{"formula": "PtSeTe", "sg": "P3m1", "case": "Fe substituting for Pt (site 2 of 4), 25% Fe", "xc": "rVV10", "density of states N(E) averaged over approximately E_F ± 0.4 eV [states/eV per atom]": 0.560, "spin polarization P close to the Fermi level [%]": -29.76, "net spin magnetic moment per cell [μB]": 1.436, "maximum site-projected spin moment [μB]": 1.567}